Calculated properties

Within r²SCAN, Mg1 S1 Se1 Zn1 (P3m1) (at 3 GPa) is found to have an electron effective mass of 0.22 m_e.
Within GGA-PBEsol, ordered Ga0.5Al0.5P (Cm) (remark: doubtful) is found to have an electron effective mass of 0.34 m_e.
An isolated sheet of Br1 Ga1 S1 (+1% in-plane biaxial strain) was studied in r²SCAN, where its electron effective mass equals 0.34 m_e.
Y2TaNbO8 (P2) (-3% uniaxial strain along [010]) was studied in GGA-PBE, where its electron effective mass equals 3.84 m_e.
Within GGA-PBE, Al2 Ba1 O6 Sn1 (Imm2) is found to have an electron effective mass of 0.26 m_e.
Within r²SCAN, C2 Si1 Ti1 (P3m1) (+2% (0001) biaxial strain) (remark: doubtful) is found to have an electron effective mass of 0.91 m_e.
Cd1 Mg1 O3 Zn1 (Cm) ((001) in-plane biaxial strain of +1.5%, no out-of-plane cell relaxation) was studied in GGA-PBEsol, where its electron effective mass equals 0.17 m_e.
C2 Ga1 V1 (Cm) was studied in r²SCAN, where its electron effective mass equals 1.30 m_e.
As1 Ba3 O8 P1 (R3m) was studied in r²SCAN, where its electron effective mass equals 0.53 m_e.
Within GGA-PBE, C2 Hf1 Si1 (P3m1) (remark: doubtful) is found to have an electron effective mass of 0.71 m_e.
ordered In0.5Ga0.5N (P3m1) (-1.5% (11-20) biaxial strain) was studied in revPBE+D3(BJ), where its electron effective mass equals 0.06 m_e.
Within r²SCAN, ordered Ga0.25Al0.75N (P-4m2) is found to have an electron effective mass of 0.38 m_e.
brownmillerite Sr2In2O5 (Ima2) (uniaxial [100] strain of +1.6%, laterally clamped) was studied in GGA-PBEsol, where its electron effective mass equals 0.29 m_e.
Ge2 S1 Se3 Sn2 (Pm) (sheared by +3.6% between the [010] and [001] axes) was studied in mBJ, where its electron effective mass equals 0.24 m_e.
Al2 Ca1 O6 Zr1 (R32) (at 4.5 GPa) was studied in GGA-PBE, where its electron effective mass equals 2.10 m_e.
Within RPBE+U, marshite (cuprous iodide) (-1% (111) biaxial strain) is found to have an electron effective mass of 0.20 m_e. Measurements on unstrained CuI (F-43m) find an electron mass of 0.33 m_e.